{"formula": "cubic NbTaBa₂O₆", "sg": "Fm3̄m", "xc": "PBEsol", "longitudinal wave velocity of the polycrystalline aggregate [km/s]": 6.364, "polycrystalline transverse sound velocity [km/s]": 3.509, "Debye characteristic temperature from elastic data [K]": 488.7}
{"formula": "monoclinic Ca₅AsP₇", "sg": "Cm", "xc": "PBEsol", "longitudinal wave velocity of the polycrystalline aggregate [km/s]": 6.159, "polycrystalline transverse sound velocity [km/s]": 3.703, "Debye characteristic temperature from elastic data [K]": 434.6}
{"formula": "Ru4Zr3Ge", "sg": "Im-3m", "xc": "HSE06", "longitudinal wave velocity of the polycrystalline aggregate [km/s]": 6.058, "polycrystalline transverse sound velocity [km/s]": 3.353, "Debye characteristic temperature from elastic data [K]": 441.1}
{"formula": "monoclinic GaYSi₂O₇", "sg": "C2", "xc": "PBEsol", "longitudinal wave velocity of the polycrystalline aggregate [km/s]": 7.346, "polycrystalline transverse sound velocity [km/s]": 3.803, "Debye characteristic temperature from elastic data [K]": 563.6}
{"formula": "Cs2CdSnCl6", "sg": "Fm-3m", "xc": "PET-OMat-S (machine-learned potential)", "longitudinal wave velocity of the polycrystalline aggregate [km/s]": 3.437, "polycrystalline transverse sound velocity [km/s]": 1.809, "Debye characteristic temperature from elastic data [K]": 187.9}
{"formula": "monoclinic GaAlTi₁₀", "sg": "C2/m", "xc": "PBEsol", "longitudinal wave velocity of the polycrystalline aggregate [km/s]": 6.130, "polycrystalline transverse sound velocity [km/s]": 3.142, "Debye characteristic temperature from elastic data [K]": 414.2}
{"formula": "triclinic InNa₂SbI₅Br", "sg": "P1", "xc": "PBEsol", "longitudinal wave velocity of the polycrystalline aggregate [km/s]": 2.217, "polycrystalline transverse sound velocity [km/s]": 1.050, "Debye characteristic temperature from elastic data [K]": 104.2}
{"formula": "orthorhombic In₄NSb₂As", "sg": "Pmm2", "xc": "PET-OMAD-S (machine-learned potential)", "longitudinal wave velocity of the polycrystalline aggregate [km/s]": 3.643, "polycrystalline transverse sound velocity [km/s]": 1.764, "Debye characteristic temperature from elastic data [K]": 196.1}